Calculated properties

When OH⁻-induced Ge–Ge cleavage of GeH2(GeH3)-GeH3 in water (cluster model for Ge) (1 further explicit water, etchant at 1 mol/L, direct path with no adduct) is calculated with PBE0-D3(BJ)/SMD//B3LYP-D4 (remark: this method missed its lab check; with so few waters the barrier may be far off; ωB97M-V's barriers for Ge and SiGe are far above those from measured etch rates), the free energy of activation ΔG_act (25 °C, max. rise from reactants or any prior minimum) is 87.5 kJ mol⁻¹ and the log10 of the Eyring rate constant per bond (s⁻¹) at 25 °C and 1 M etchant is -2.5.

We ran HSE06 on N on C's site next to O on C's site in 4H-SiC [P63mc] (on the hexagonal site of C and the hexagonal site of C, net spin 0 μB at charge +3 and 1 μB at charge +2) (remark: the pair isn't bound at some charges; such values missed their lab check) and found that its structural relaxation energy of the q = +3 state from the atomic positions of the q = +2 state is 1.14 eV, its S (q = +3, from the q = +2 geometry) is 22, its effective phonon frequency ħΩ for charge state +3 in the +3/+2 configuration coordinate diagram is 49 meV, its structural relaxation energy of the q = +2 state from the atomic positions of the q = +3 state is 0.46 eV, its S (q = +2, from the q = +3 geometry) is 9.0 and its effective phonon frequency ħΩ for charge state +2 in the +3/+2 configuration coordinate diagram is 45 meV.

We ran r2SCAN on an O atom (bonded to 2 In and 1 Ga; 2.15 Å from the defect) at interstitial H (charge +1; as a hydroxyl; nearest metals Ga at 2.4 Å, Zn at 2.4 Å, Ga at 2.9 Å, Zn at 3.0 Å and In at 3.3 Å) in a-InGaZnO (In:Ga:Zn = 2:1:2) (remark: not checked against measurements; a learned potential made the glass; without the cell's charged background, about 0.2 eV higher per unit of positive charge; with the core hole its sign may differ) and found that its O 1s binding energy shift in the initial-state approximation, relative to the O mean in the pristine film is 0.64 eV and its initial-state O 1s core-level shift (CLS) from the same atom's binding energy in the pristine structure is 0.23 eV.

When the etch step *Y + *OH + HF(g) + HF(g) → *Y-F + HF(g) + H2O(g) (HF turning OH into H2O, with a second HF as the proton's relay) on hydroxylated bixbyite Y2O3(111), with 3.1 bridging OH per nm² (1.94 nm² cell) is calculated with r²SCAN+rVV10 (remark: not checked against measurements; the product is barely a minimum), the energy change from the separated reactants to the products as adsorbed, desorption not included is -2.52 eV and the energy required to desorb both product molecules into the gas phase is 1.88 eV.

When a surface Rh atom (bonded to 9 Rh, and to Cl and Mo of the adsorbate; 0.1 Å above the adsorbate-free surface's top heavy atom) beside reacted MoOCl4 (split into Cl2MoO (on Rh) and 2 × Cl (on Rh)) on clean Rh(111) surface (coverage 1.01 per nm²) is calculated with r²SCAN ΔSCF on r²SCAN+rVV10 geometries (remark: its lab check passed, but had no case like this; other products may be lower), the BE(Rh 3d5/2) relative to the Fermi edge with single-line experimental calibration is 307.10 eV, the Rh 3d5/2 BE shift from the substrate signal is -0.12 eV, the Rh 3d5/2 BE shift from the substrate line (initial-state part only) is -0.23 eV and the final-state contribution to the Rh 3d5/2 core-level shift relative to the substrate peak is 0.11 eV.

We ran r2SCAN on Ge on Ti's site in rhombohedral BaTiO3 [R3m] (remark: this charge state isn't settled) and found that its d_min(Ge–O), q = +2 is 1.79 Å and its off-center distance of the Ge dopant, charge state +2 is 0.22 Å.

When gaseous SnF2Br (name: bromodifluorotin) is calculated with G0W0@ωB97X-D3(BJ)//ωB97X-D3(BJ) (remark: not checked against measurements), the binding energy of occupied level 7, counted from the highest, with levels of like energy grouped is 15.0 eV, the binding energy of occupied level 8, counted from the highest, with levels of like energy grouped is 15.0 eV, the binding energy of occupied level 9, counted from the highest, with levels of like energy grouped is 15.2 eV, the binding energy of occupied level 10, counted from the highest, with levels of like energy grouped is 15.3 eV, the binding energy of occupied level 11, counted from the highest, with levels of like energy grouped is 15.8 eV and the binding energy of occupied level 12, counted from the highest, with levels of like energy grouped is 17.5 eV.

When an O atom (bonded to 3 In; 2.98 Å from the defect) at interstitial H (charge +1; as a hydroxyl; nearest metals Zn at 2.4 Å, Zn at 2.5 Å, In at 2.6 Å, In at 2.7 Å and In at 2.7 Å) in amorphous In-Zn oxide (In:Zn = 1:3) is calculated with HSE06 on r²SCAN geometries (remark: such values missed their lab check; a learned potential made the glass), the nuclear quadrupole coupling constant C_Q of ¹⁷O is 4.94 MHz.

We ran ωB97M-V//r²SCAN+rVV10 on the reaction Zr* + 4 F* + 4 Htfac(g) → Zr(tfac)4(g) + 4 HF(g) (tfac = trifluoroacetylacetonate) at the added Zr atom (originally bonded to 6 F) on (100) surface of β-ZrF4 with one ZrF4 unit added (1.54 nm² cell) (remark: r2SCAN+rVV10 missed its lab check on which materials etch) and found that its overall reaction energy per atom removed is 1.43 eV.

When the reaction SiH3CH3* → CH3* + SiH3* on Si-terminated IrSi(011) (axes b < a < c) precovered with 7.6 Si per nm² (1.57 nm² cell) is calculated with harmonic transition-state theory on RPBE//rev-vdW-DF2 (remark: the surface itself rearranges; the reactant is unbound in this method, so this means little), the log10(k1/s⁻¹), forward step, T = 200 °C is -6.1, the log10(k1/s⁻¹), forward step, T = 300 °C is -3.2 and the log10(k1/s⁻¹), forward step, T = 400 °C is -1.1.

We ran ωB97M-V/C-PCM//B3LYP-D4 on the wet-etch step in which liquid water breaks the Si-C bond of Si(OH)3-CH2SiH3 (cluster model for SiC or SiCO) (6 further explicit waters, in pure water, associative path) (remark: this method missed its lab check) and found that its free energy of activation ΔG_act (25 °C, max. rise from reactants or any prior minimum) is 185.3 kJ mol⁻¹ and its log10 of the Eyring rate constant per bond (s⁻¹) in pure water at 25 °C is -19.7.

We ran HSE06 on r²SCAN geometries on an O atom (bonded to 4 Zn; 3.07 Å from the defect) at interstitial H (charge -1; as a hydroxyl; nearest metals Zn at 2.4 Å, Zn at 2.4 Å, Zn at 2.4 Å, Zn at 2.6 Å and Zn at 2.7 Å) in amorphous indium zinc oxide with an atomic In:Zn ratio of 1:5 (remark: such values missed their lab check; a learned potential made the glass; metals trap two of the electrons, and in HSE06 such forms are almost never as stable as charge +1; includes a lasting rearrangement of the glass) and found that its nuclear quadrupole coupling constant C_Q of ¹⁷O is 1.31 MHz.